Calculated properties

We ran LAK on r2SCAN geometries on an O atom (bonded to 1 In, 1 Ga and 1 Zn; 2.84 Å from the defect) at an O vacancy (charge 0; the missing O was bonded to 3 In and 1 Ga; nearest metals In at 1.5 Å, Ga at 1.8 Å, In at 2.6 Å, In at 2.7 Å and Ga at 3.2 Å) in low-density amorphous structure of InGaZnO4 at 5.53 grams per cubic centimetre (remark: such values missed their lab check; a learned potential made the glass; includes a lasting rearrangement of the glass) and found that its ¹⁷O quadrupole coupling C_Q (eQV_zz/h) is 4.42 MHz.